PBEsol run on ReCr₂O₆ (100) in #136, d_slab = 9.0 Å finished: vacuum work function = 5.3 eV
TM run on Mo₃ReS₄Se₄ in #25 finished: N(E) within ~0.4 eV of E_F = 0.232 states/eV per atom